{"compound": "cubic ZnTe", "system": "Pt-on-Zn substitution, at the chemical-potential limit giving the lowest formation energy, Δμ(Pt) = -0.55 eV, Δμ(Zn) = -0.7 eV (elemental references)", "method": "r2SCAN+rVV10 with HSE06 band edges", "remark": "the defect may not keep this charge in a larger cell; not checked against measurements", "E_f(q = +3, E_F = E_VBM) [eV]": 2.68}
{"compound": "stibnite Sb2S3", "system": "Cr-on-Sb substitution, 4c Wyckoff site, 5-fold coordinated by sulfur at 2.70 Å on average, optimal growth conditions for incorporation, chromium and antimony chemical potentials of -1.99 and 0 eV relative to the pure elements", "method": "r2SCAN+rVV10 with HSE06 band edges", "remark": "not checked against measurements", "E_f(q = 0, E_F = E_VBM) [eV]": 0.90, "E_f(q = -1, E_F = E_VBM) [eV]": 2.28, "E_f(q = -3, E_F = E_VBM) [eV]": 5.43, "formation energy with the Fermi level at midgap [eV]": 0.90}
{"compound": "ordered AlSb0.5As0.5", "space_group": "No. 115", "system": "Si interstitial, ordered alloy, under the most favorable growth conditions for the defect, Δμ_Si = 0 eV relative to the elemental phase", "method": "r2SCAN+rVV10 with HSE06 band edges", "remark": "a lower state may be missing; an unsure finite-size correction; not checked against measurements", "E_f(q = +3, E_F = E_VBM) [eV]": 2.20}
{"compound": "2H-MoSe2", "space_group": "P63/mmc", "system": "Bi on Se's site, in the growth that favours it most, with chemical potentials relative to the elements of 0 eV for Bi and -1.13 eV for Se", "method": "r2SCAN+rVV10 with HSE06 band edges", "remark": "not checked against measurements", "E_f(q = 0, E_F = E_VBM) [eV]": 1.24, "E_f(q = -1, E_F = E_VBM) [eV]": 1.55, "formation energy with the Fermi level at midgap [eV]": 0.85}
{"compound": "Zn2SnO4", "space_group": "P4122", "system": "As on O's site, on the 8d site with 3 Zn + 1 Sn neighbours at a mean 2.04 Å, in the growth that favours it most, with chemical potentials relative to the elements of 0 eV for As and -2.62 eV for O", "method": "r2SCAN with HSE06 band edges", "remark": "an unsure finite-size correction; not checked against measurements", "E_f(q = +6, E_F = E_VBM) [eV]": -5.21, "E_f(q = +4, E_F = E_VBM) [eV]": -3.96, "E_f(q = +3, E_F = E_VBM) [eV]": -2.79, "formation energy with the Fermi level at midgap [eV]": 2.12}
{"compound": "BiSbTe3", "space_group": "P2/m", "system": "Sn on Te's site, an ordered alloy, on the 2n site with 1 Sb + 2 Bi neighbours at a mean 3.04 Å, in the growth that favours it most, with chemical potentials relative to the elements of -0.35 eV for Sn and -0.22 eV for Te", "method": "r2SCAN+rVV10 with HSE06 band edges", "remark": "an unsure finite-size correction; not checked against measurements", "E_f(q = -2, E_F = E_VBM) [eV]": 1.84, "formation energy with the Fermi level at midgap [eV]": 1.23}
{"compound": "C-type Dy2O3", "system": "Ru-on-Dy substitution, Wyckoff 8a site with 6 O neighbours, mean distance 2.28 Å, under the most favourable growth conditions, Δμ_Ru = 0 eV and Δμ_Dy = -6.49 eV relative to the elemental phases", "method": "r2SCAN with HSE06 band edges", "remark": "not converged with the cell's size; the guest's 4f shell is frozen; not checked against measurements", "E_f(q = +3, E_F = E_VBM) [eV]": -3.69}
{"compound": "baddeleyite-type HfO2", "system": "W-on-Hf substitution, using elemental reference phases for the atomic chemical potentials", "method": "HSE06", "remark": "a hybrid suits this metal reservoir poorly; not checked against measurements", "E_f(q = +2, E_F = E_VBM) [eV]": -0.11}
{"compound": "HfZrO4", "space_group": "P21", "system": "interstitial Ag, an ordered alloy, with the pure elements as reservoirs", "method": "HSE06", "remark": "a lower state may be missing; the guest may have taken a host atom's site; not checked against measurements", "E_f(q = -1, E_F = E_VBM) [eV]": 11.61}
{"compound": "zircon (ZrSiO4)", "system": "Pt interstitial, growth conditions chosen to minimise the dopant's formation energy, Pt chemical potential 0 eV referenced to the element", "method": "r2SCAN with HSE06 band edges", "remark": "a lower state may be missing; not checked against measurements", "E_f(q = -4, E_F = E_VBM) [eV]": 28.71, "formation energy with the Fermi level at midgap [eV]": 6.26}
{"compound": "ordered In0.25Al0.75P", "space_group": "No. 215", "system": "Gd-on-In substitution, ordered alloy, under the most favorable growth conditions for the defect, Δμ_Gd = -2.93 eV and Δμ_In = 0 eV relative to the elemental phases", "method": "r2SCAN with HSE06 band edges", "remark": "the guest's 4f shell is frozen; not checked against measurements", "E_f(q = 0, E_F = E_VBM) [eV]": 2.21, "formation energy with the Fermi level at midgap [eV]": 2.21}
{"compound": "rhombohedral Bi2Se3", "space_group": "No. 166", "system": "Si interstitial, growth conditions chosen to minimise the dopant's formation energy, Si chemical potential -0.19 eV referenced to the element", "method": "r2SCAN+rVV10 with HSE06 band edges + a hydrogenic model with r2SCAN's band mass", "remark": "a lower state may be missing; not checked against measurements", "E_f(q = +1, E_F = E_VBM) [eV]": 0.61, "E_f(q = 0, E_F = E_VBM) [eV]": 1.42}
{"compound": "wurtzite InN", "space_group": "P63mc", "system": "interstitial Pd, with chemical potentials relative to the elements of -1.53 eV for Pd", "method": "r2SCAN with HSE06 band edges", "remark": "an unsure finite-size correction; a lower state may be missing; not checked against measurements", "E_f(q = +2, E_F = E_VBM) [eV]": 3.66, "E_f(q = +1, E_F = E_VBM) [eV]": 4.11, "formation energy with the Fermi level at midgap [eV]": 4.34}
{"compound": "rock-salt PbS", "system": "Cr-on-Pb substitution, at the chemical-potential limit giving the lowest formation energy, Δμ(Cr) = -0.69 eV, Δμ(Pb) = 0 eV (elemental references)", "method": "r2SCAN+rVV10 with HSE06 band edges", "remark": "not checked against measurements", "E_f(q = +1, E_F = E_VBM) [eV]": 0.48, "E_f(q = 0, E_F = E_VBM) [eV]": 1.05, "formation energy with the Fermi level at midgap [eV]": 0.88}
{"compound": "ordered Ga0.75Al0.25P", "space_group": "No. 215", "system": "Sc-on-Al substitution, ordered alloy, under the most favorable growth conditions for the defect, Δμ_Sc = -2.35 eV and Δμ_Al = -0.44 eV relative to the elemental phases", "method": "r2SCAN with HSE06 band edges", "remark": "the defect may not keep this charge in a larger cell; not checked against measurements", "E_f(q = -2, E_F = E_VBM) [eV]": 6.93}
{"compound": "MgZnO2", "space_group": "Pmc21", "system": "Re on Mg's site, an ordered alloy, in the growth that favours it most, with chemical potentials relative to the elements of 0 eV for Re and -3.48 eV for Mg", "method": "r2SCAN with HSE06 band edges", "remark": "the host itself is unstable; the chemical potentials are unsure; not checked against measurements", "E_f(q = +2, E_F = E_VBM) [eV]": -2.18, "E_f(q = +1, E_F = E_VBM) [eV]": 0.81, "E_f(q = 0, E_F = E_VBM) [eV]": 3.93, "E_f(q = -1, E_F = E_VBM) [eV]": 7.93}